Formula; Symmetry; Case; Method; Remark; Classical e⁻ capture barrier (CCD curve crossing, q_initial = +1) [eV]; Electron capture barrier from Marcus theory (initial charge state +1) [eV]
monoclinic HfO2; P21/c; F on O's site next to a vacancy of O, on the O site with 4 Hf neighbours at a mean 2.20 Å and the O site with 3 Hf neighbours at a mean 2.08 Å, net spin 0 μB at charge +1 and 1 μB at charge 0; HISS; such barriers missed their lab check, and real ones can be far lower; 0.00; 0.00